Task: estimate the DFT-r2SCAN result for hexagonal LiSr2AgP2 (P-6m2).
Answer: unit cell dimension a 4.391 Å, c 8.199 Å, ρ 4.269 g/cm3 and average nearest-neighbor distance 2.773 Å

Q: What does DFT-r2SCAN give for orthorhombic FeCoMn (Pnma) (uniaxial strain ∥ [010]: +2%)?
A: The unit cell dimension a is 4.225 Å, the b-axis length is 3.941 Å, the c is 7.293 Å, the ρ is 9.282 g/cm3, the average nearest-neighbor distance is 2.414 Å and the shortest center-to-vertex distance in the Fe coordination polyhedron is 2.411 Å.

Task: estimate the DFT-r2SCAN result for trigonal V4Mo3Ir2 (P-3m1) (at 8 GPa).
Answer: unit cell dimension a 4.266 Å, c 7.860 Å, ρ 11.74 g/cm3, average nearest-neighbor distance 2.570 Å and avg. NN distance at the Ir site (14 neighbors) 2.786 Å

Task: estimate the DFT-r2SCAN result for Rh3IrAl4 (P4/mmm) (at 10 GPa).
Answer: unit cell dimension a 2.939 Å, c 11.78 Å, ρ 9.935 g/cm3, average nearest-neighbor distance 2.543 Å, shortest center-to-vertex distance in the Rh coordination polyhedron 2.539 Å and longest Rh–neighbour distance in the first coordination sphere 2.545 Å

Task: estimate the DFT-r2SCAN result for orthorhombic CsCrS2 (Immm) (nonmagnetic calculation).
Answer: unit cell dimension a 5.384 Å, b-axis length 7.167 Å, c 11.92 Å, ρ 3.596 g/cm3 and average nearest-neighbor distance 2.504 Å

Task: estimate the DFT-r2SCAN result for hexagonal BaRh3Zn2 (P6/mmm) ((0001) biaxial strain, ε = -2.4%).
Answer: unit cell dimension a 5.489 Å, c 4.030 Å, ρ 9.110 g/cm3, average nearest-neighbor distance 2.664 Å, shortest center-to-vertex distance in the Ba coordination polyhedron 3.169 Å and longest Ba–neighbour distance in the first coordination sphere 3.405 Å

Q: What does DFT-r2SCAN give for TiTaNb2W4 (C2/m)?
A: The unit cell dimension a is 5.559 Å, the b-axis length is 9.063 Å, the c is 5.612 Å, the ρ is 14.36 g/cm3, the average nearest-neighbor distance is 2.769 Å and the conventional-cell β is 109.8 deg.

Q: What does HSE06+D3 give for monoclinic C6FI2N3O6 (C2) (uniaxial strain ∥ [001]: +2%)?
A: The unit cell dimension a is 10.90 Å, the b-axis length is 8.742 Å, the c is 6.506 Å, the ρ is 2.599 g/cm3, the average nearest-neighbor distance is 1.372 Å and the shortest center-to-vertex distance in the F coordination polyhedron is 1.315 Å.

Task: estimate the DFT-r2SCAN result for tetragonal Hf4CoP (P4/mcc) (uniaxial strain ∥ [001]: -0.75%).
Answer: unit cell dimension a 6.304 Å, c 5.328 Å, ρ 12.61 g/cm3, average nearest-neighbor distance 2.664 Å, shortest center-to-vertex distance in the Hf coordination polyhedron 2.665 Å and longest Hf–neighbour distance in the first coordination sphere 3.418 Å

Q: What does DFT-r2SCAN give for Ta8Co2AlGa (P422) (-1% biaxial strain in the (001) plane)?
A: The unit cell dimension a is 6.176 Å, the c is 5.038 Å, the ρ is 14.36 g/cm3, the average nearest-neighbor distance is 2.544 Å, the shortest center-to-vertex distance in the Ga coordination polyhedron is 2.519 Å and the longest Ga–neighbour distance in the first coordination sphere is 2.737 Å.

Task: estimate the DFT-r2SCAN result for tetragonal ordered PbS0.4Se0.2Te0.4 (I4mm) (at 2 GPa).
Answer: unit cell dimension a 4.371 Å, c 31.15 Å, ρ 8.006 g/cm3, average nearest-neighbor distance 2.941 Å, shortest center-to-vertex distance in the Se coordination polyhedron 2.896 Å and longest Se–neighbour distance in the first coordination sphere 3.091 Å

Task: estimate the DFT-r2SCAN result for orthorhombic Ba6Zn2HgIn3 (Immm).
Answer: unit cell dimension a 5.932 Å, b-axis length 8.412 Å, c 17.80 Å, ρ 5.608 g/cm3, average nearest-neighbor distance 3.621 Å and shortest center-to-vertex distance in the In coordination polyhedron 3.614 Å

Q: What does DFT-r2SCAN give for cubic CaWF6 (Fm-3m)?
A: The unit cell dimension a is 8.436 Å, the ρ is 3.738 g/cm3 and the average nearest-neighbor distance is 2.005 Å.

Task: estimate the DFT-r2SCAN result for monoclinic ordered Ta8Al0.5Ga0.5 (C2/m) (at 5 GPa).
Answer: unit cell dimension a 10.21 Å, b-axis length 9.597 Å, c 6.769 Å, ρ 15.87 g/cm3, average nearest-neighbor distance 2.808 Å and shortest center-to-vertex distance in the Al coordination polyhedron 2.810 Å

Task: estimate the DFT-r2SCAN result for rhombohedral RuZrNbN2 (R3m).
Answer: unit cell dimension a 3.134 Å, c 21.98 Å, ρ 8.345 g/cm3 and average nearest-neighbor distance 2.142 Å

Q: What does DFT-HSE06 give for tetragonal Pb2CdS3 (I4/mmm)?
A: The unit cell dimension a is 4.168 Å, the c is 17.28 Å, the ρ is 6.894 g/cm3, the average nearest-neighbor distance is 2.667 Å, the shortest center-to-vertex distance in the S coordination polyhedron is 2.586 Å and the longest S–neighbour distance in the first coordination sphere is 3.304 Å.